DFT results

When the gas-phase reaction WCl → W + Cl is calculated with ωB97M-V//PBE0-D3(BJ) in PySCF (remark: a ground state's spin is unsure), the bond dissociation enthalpy at 298 K is 403.3 kJ/mol.
We ran RPBE//rev-vdW-DF2 on the reaction Mo(NH3)Cl4* → Mo(NH2)Cl4* + H* on Mo/N-terminated β-Mo2N(001) and found that its intrinsic activation energy of the surface step, from the adsorbed reactant is 1.34 eV.